First-principles data

When delafossite CuCoO2 in R-3m is calculated with PBEsol with ACBN0's U's, the average ACBN0 Hubbard U on the p orbitals of the most electronegative anion is 5.0 eV.